Computed values

formula, symmetry, case, method, substitution energy [eV]
SC16 GaAs, Pa-3, "Mg substituting for Ga, 1 in 16", GGA-PBEsol, -0.1